Simulation summary

Task: estimate the the filling of voids (r2SCAN+U), in part estimated by learned potentials result for λ-MnO$_{2}$ (element: Na).
Answer: energy above rivals once filled with Na 47 meV per atom